PBEsol gives Sn substituting for Bi (site 1 of 3) in La6SbBi5 in C2/m (1 in 15) an average DOS within approximately ±0.4 eV of the Fermi level of 0.331 states/eV per atom. HISS predicts that the neutral V_Si defect in Y₂SiSe in P4/mmm, tetragonal (32-atom cell) has an average DOS within approximately ±0.4 eV of the Fermi level of 0.219 states/eV per atom. HSE12s gives Ta₅NbN₃ in R3, rhombohedral an average DOS within approximately ±0.4 eV of the Fermi level of 0.356 states/eV per atom. PBEsol gives the B_C defect (site 1 of 3) in Zr₆C₅ in C2/m, monoclinic (1 in 15) an average DOS within approximately ±0.4 eV of the Fermi level of 0.300 states/eV per atom.